Calculated properties

thermal Ni(CH₂CHCH₂)₂–SiH₃Cl ALD of NiSi onto a NiSi(010) slab terminated by both Ni and Si (axes b < a < c), doses: 10 Pa for 2 s then 100 Pa for 10 s, with 5 s purges
functional: a mean-field microkinetic model on rev-vdW-DF2 (worse than guessing on published processes)
remark: this model missed its lab check; growth from the precursor alone may be false; the precursor already loosens a ligand as it lands; the model has no sink for the precursor's carbon, so any that stays limits growth; some by-products' volatility is assumed; saturation is unsure, as dense layers rebuild the surface; by-products leave only because the model's crowding weakens their binding; unlimited, CVD-like growth from an endless supply of gas, off the film's composition, with solid C favoured; the precursor alone deposits more if its residues can form a compound
net per-cycle Ni growth at 200 °C: 5.8 atoms/nm²
net per-cycle Si growth at 200 °C: 12 atoms/nm²